Computed values

We ran PET-MAD-S 1.6 (machine-learned potential) on ordered PbTe0.25Se0.75 (R3m, rhombohedral) and found that its heat of formation is -0.62 eV atom⁻¹.
When the (11-20) surface plane of MgRuN2 (R3m, rhombohedral) (d_slab = 8.2 Å) is calculated with r2SCAN+rVV10, the IP is 3.93 eV.
When the (100) surface plane of argutite (GeO2) (d_slab = 4.4 Å) is calculated with GGA-PBEsol, the average nearest-neighbor distance ⟨dNN⟩ is 1.822 angstrom, the film thickness measured between the outermost atomic centers is 4.109 angstrom and the minimum atomic pair distance r_min is 1.820 angstrom.
When TaAs (I41md) is calculated with GGA-PBE, the atomic volume is 17.6 Å³ per atom.
We ran GGA-PBE on ordered Hf0.5Zr0.5N (C2/m, monoclinic) and found that its atomic volume is 11.9 Å³ per atom.
When a (001) film of KI (about 10 Å thick, with Cs for the outermost K) is calculated with HSE, the IP is 5.46 eV.
When NiAs-type ZrTe is calculated with GGA-PBE, the density of electronic states g(E) within roughly 0.4 eV on either side of the Fermi level is 0.453 states/eV per atom.
We ran LDA on neutral molybdenum on the sulfur site in Mo2SSe2Te (P3m1, trigonal) (vs. pure elements, 24 atoms/cell) (remark: doubtful: it includes the strain energy of another functional's geometry) and found that its defect formation enthalpy ΔHf is 5.66 eV.